Simulation summary

When HfMoN2 (P-6) is calculated with PET-OMAD-S (machine-learned potential), the bulk modulus B0 is 272 GPa.

When Bi2O2Te (I4/mmm, No. 139) (uniaxial strain ε = +2% along [001]) is calculated with DFT-HSE06, the wavenumber of the lowest-lying optical phonon at the Brillouin zone centre (negative if imaginary) is 23.41 cm-1.

We ran DFT-HSE06 on BaSiP2O8 (C2/m) (-3% uniaxial strain along [010]) and found that its calculated band gap is 7.27 eV.

We ran PET-OMat-S (machine-learned potential) on Al2Co (P4/mmm, No. 123) and found that its average volume per atom is 14.9 Å^3/atom.